Calculated properties

(110) Nb2CN surface [P4/mmm], t_film = 8.8 Å / GGA-PBEsol / surface energy: 1.57 J/m2